Computed values

Formula & Case & Theory & Remark & Adsorption energy for molecular (undissociated) adsorption, negative if favourable [eV] \\
\hline
clean W(110) & isopropoxodimethylaluminium adsorbed on a full inhibitor layer of butanethiol (bound by BuSH → C4H9S* + ½ H2; 6.1 per nm²), less one molecule per cell,, 1.48 nm² cell & r2SCAN+rVV10 & not checked against measurements; the reference layer relaxed to a lower form & -0.58 \\
amorphous HfO$_{2}$ with 6.7 OH per square nanometre, following O-H* + MoO$_{2}$Br$_{2}$ → O-MoO$_{2}$Br* + HBr & H2 adsorbed, 1.19 nm² cell & HSE06-D3(BJ)//r2SCAN+rVV10 & not checked against measurements; one patch of a glass that a learned potential made & -0.15 \\
bare TiN(100) & Mo(CO)6 adsorbed on a full inhibitor layer of acetic acid (bound by AcOH → C2H3O2* + ½ H2; 5.6 per nm²), 1.78 nm² cell & optB88-vdW//r2SCAN+rVV10 & not checked against measurements & -0.62 \\
(110)-oriented silicon terminated with one hydrogen per topmost surface atom & Si3H8 adsorbed, 1.25 nm² cell & r2SCAN+rVV10 & not checked against measurements & -0.33 \\
Ru(0001)-(1×1)-H with H in fcc sites & tricarbonyl(2,3-dimethylbutadiene)ruthenium adsorbed, 1.01 nm² cell & optB88-vdW//r2SCAN+rVV10 & not checked against measurements & -0.73 \\
non-crystalline SiO$_{2}$ with 4.1 surface OH groups per square nanometer & (ethylcyclopentadienyl)(pyrrolyl)ruthenium adsorbed on a full inhibitor layer of (dimethylamino)trimethylsilane (bound by SiMe3(NMe2) + H* → SiC3H9* + C2H7N; 2.8 per nm²), less one molecule per cell,, 1.45 nm² cell & ωB97M-V//r2SCAN+rVV10 & not checked against measurements; one patch of a glass that a learned potential made; the slab has a lower form & -0.84 \\
clean Cu(111) & dicarbonyl(cyclopentadienyl)cobalt adsorbed on a full inhibitor layer of butanethiol (bound by BuSH → C4H9S* + ½ H2; 6.1 per nm²), less one molecule per cell,, 1.48 nm² cell & r2SCAN+rVV10 & not checked against measurements & -0.50 \\
Mo(110), with half a layer of O in threefold hollows (2×1) & MoO2Cl2 adsorbed on a full inhibitor layer of butanethiol (bound by BuSH → C4H9S* + ½ H2; 5.0 per nm²), less one molecule per cell,, 1.82 nm² cell & optB88-vdW//r2SCAN+rVV10 & not checked against measurements; the reference layer relaxed to a lower form & -0.74 \\
model Ru native oxide: disordered RuO$_{2}$ overlayer on Ru(0001), 3.8 OH per nm² & tetrakis(dimethylamido)hafnium adsorbed on a full inhibitor layer of pyridine (bound by pyridine → pyridine*; 1.9 per nm²), 1.57 nm² cell & rev-vdW-DF2//r2SCAN+rVV10 & not checked against measurements; its electronic state is in doubt; one patch of a glass that a learned potential made; the reference layer relaxed to a lower form & -1.24 \\
Co(0001), with a full layer of H in fcc hollows & tricarbonyl(trimethylenemethane)ruthenium adsorbed, 0.84 nm² cell & rev-vdW-DF2//r2SCAN+rVV10 & not checked against measurements & -0.41 \\
bare NiAl(110) & MoF6 adsorbed, 0.92 nm² cell & r2SCAN+rVV10 & not checked against measurements; the adsorbed molecule has a nearly broken bond & -3.23 \\
distorted cubic TaN(100), bare & HfCl4 adsorbed on a full inhibitor layer of acetic acid (bound by AcOH → C2H3O2* + ½ H2; 5.2 per nm²), 1.54 nm² cell & r2SCAN+rVV10 & not checked against measurements; its electronic state is in doubt; the ideal slab's distortion is peculiar to this cell & -0.36 \\